Simulation summary

compound & space group & theory & remark & result \\
\hline
TeO$_{2}$(100) grown on Zr$_{3}$GeO$_{8}$(001) & - & r2SCAN+rVV10 & - & separation work 0.668 J/m2; smallest cross-interface atomic separation 2.25 Å; interfacial dipole -0.621 eV \\
Rb$_{2}$O(100)/Si(100) interface, lattice match 4 & - & r2SCAN+rVV10 with HSE06 band edges & - & valence band step from Si to Rb$_{2}$O -0.197 eV; conduction band step from Si to Rb$_{2}$O 1.43 eV \\
monolayer MoTe2 on Y(10-10) & - & r2SCAN+rVV10 with HSE06 band edges & the sheet didn't stay whole; this method failed a lab check: a barrier's change between two contacts, against spectra & electron barrier height 0.752 eV; hole barrier height 0.624 eV \\
YOBr/HfNI bilayer & - & r2SCAN+rVV10 & - & E$_{bind}$ 12.5 meV/Å²; interlayer separation 3.69 Å; interfacial dipole -0.00303 eV \\
ZnTe(110) grown on BaHI(001) & - & r2SCAN+rVV10 & - & separation work 0.141 J/m2; smallest cross-interface atomic separation 3.75 Å; interfacial dipole -0.0415 eV \\
LaB$_{6}$(111) grown on TeO$_{3}$(0001), lattice match 2 & - & r2SCAN+rVV10 & this method failed a lab check: work of separation & separation work 5.52 J/m2 \\
InI(111)/Si(111) interface & - & r2SCAN+rVV10 with HSE06 band edges & - & valence band step from Si to InI 0.149 eV; conduction band step from Si to InI 0.449 eV \\
TaMoN(001) grown on SiC$_{2}$N$_{4}$(100) & - & r2SCAN+rVV10 & - & smallest cross-interface atomic separation 2.24 Å \\
Cmcm Pd3S(110) on Fm-3m Cu(100), fit 4 & - & r2SCAN+rVV10 & - & separation work 2.91 J/m2; smallest cross-interface atomic separation 2.42 Å; junction contact potential 0.305 eV \\
YCuO$_{2}$(11$\bar{2}$2)/ZnTe(100) interface & - & r2SCAN+rVV10 with HSE06 band edges & - & valence band step from ZnTe to YCuO$_{2}$ -1.31 eV; conduction band step from ZnTe to YCuO$_{2}$ 0.588 eV \\
Nb$_{5}$Al & C2/m & r2SCAN & - & ρ 7.69 g/cm³; formation energy ΔE$_{cp}$ relative to the most competing phases 90 meV/atom; cohesive energy 6.02 eV per atom; DOS at E$_{F}$ 0.98 per eV per atom \\
Ag(111) bonded to CaF$_{2}$(111) & - & r2SCAN+rVV10 with HSE06 band edges & - & electron barrier height 3.81 eV \\
Sn(100) grown on Sr$_{4}$As$_{2}$O(001), lattice match 2 & - & r2SCAN+rVV10 & this method failed a lab check: work of separation & separation work 0.867 J/m2 \\
Ta(110) grown on Si$_{3}$Ge(112) [diamond structure (110)] & - & r2SCAN+rVV10 & this method failed a lab check: work of separation & separation work 3.82 J/m2 \\
Hf$_{5}$Te$_{4}$(110) grown on In(110) & - & r2SCAN+rVV10 & - & separation work 1.03 J/m2; smallest cross-interface atomic separation 3.01 Å; junction contact potential -0.646 eV \\
Pm-3m PrCd(100) on Pbam PbZrO3(001) & - & r2SCAN+rVV10 with HSE06 band edges & this method failed a lab check: a barrier's change between two metals on one substrate; 4f levels left out & electron barrier height 0.258 eV; hole barrier height 3.28 eV \\
LiNbO$_{2}$(0001)/TiO$_{2}$(101) [I4$_{1}$/amd] interface & - & r2SCAN+rVV10 with HSE06 band edges & - & valence band step from TiO$_{2}$ to LiNbO$_{2}$ 3.26 eV; conduction band step from TiO$_{2}$ to LiNbO$_{2}$ 2.02 eV \\
SrGa$_{2}$Te$_{4}$(010)/Si(111) interface & - & r2SCAN+rVV10 with HSE06 band edges & - & valence band step from Si to SrGa$_{2}$Te$_{4}$ -0.493 eV; conduction band step from Si to SrGa$_{2}$Te$_{4}$ -0.762 eV \\
Sr$_{3}$Ti$_{2}$O$_{7}$(001) grown on hexagonal MoS$_{2}$(0001), lattice match 2 & - & r2SCAN+rVV10 & - & separation work 0.447 J/m2; smallest cross-interface atomic separation 3.14 Å; interfacial dipole -0.705 eV \\
TaAs(101) grown on YVO$_{4}$(100) & - & r2SCAN+rVV10 & this method failed a lab check: work of separation & separation work 1.35 J/m2 \\
1L GeSe/CoSi$_{2}$(110) interface & - & r2SCAN+rVV10 & the sheet didn't stay whole & unrelaxed work of adhesion 1.88 J/m2; interface distance d 2.47 Å; contact work function 5.06 eV; change in vacuum level upon adsorption of the 2D material -0.266 eV \\
Ga$_{2}$AsP(100) [zincblende (110)] grown on SrSnO$_{3}$(001) & - & r2SCAN+rVV10 & - & separation work 1.46 J/m2; smallest cross-interface atomic separation 1.95 Å; interfacial dipole 1.45 eV \\
Fm-3m NbN(100) on Pnma GdGaO3(001) & - & r2SCAN+rVV10 & this method failed a lab check: work of separation & separation work 2.09 J/m2 \\
I4/mmm BaO2(001) on Fd-3m ZnAl2O4(100) & - & r2SCAN+rVV10 & - & smallest cross-interface atomic separation 1.82 Å \\